Calculated properties

* GaAs (space group F-43m) doped with 6.9×10²⁰ cm⁻³ Bi occupying 3.12% of the As sublattice, periodic array of neutral dopants, at the undoped r2SCAN lattice, no spin-orbit coupling: LAK on r2SCAN geometries (remark: the same calculation in HSE06 missed its lab check) theoretical change in Eg with doping (host-like valence edge to host-like conduction edge) -0.093 eV
* an extra Li atom in organosilicate glass (SiCOH) with two methyl groups to three Si, charge +1, Fermi level at mid-gap, mean over cells' lowest sites: DD-PBE0 on r2SCAN geometries (remark: not checked against measurements; the glass is a bond-switching model) insertion energy relative to an isolated Li atom -3.62 eV
* zinc-blende gallium phosphide, O at an interstitial site (O_i), neutral: HSE06 (partly with r2SCAN force constants) + T-matrix (remark: not checked against measurements; rough, as an atom is too loosely held to be harmonic) phonon-scattering resonance frequency f_res 1.4 THz
* the second transition state in the aqueous cleavage of the In-O bond of In(OH)2(H2O)-OZn(OH)(H2O)2 (a cluster model of an oxide of In, Ga, Zn or Sn, such as IGZO or ITO) by H2O2 (keeping its O-O bond), 3 further explicit waters, etchant at 1 mol/L, a path on which the metal first binds the new group; at this point: H transfer: ωB97M-V/SMD//B3LYP-D4 In–O(leaving group) Wiberg bond index 0.38, IAO charge on the central In atom 1.54 e, IAO atomic charge on the departing O atom -1.02 e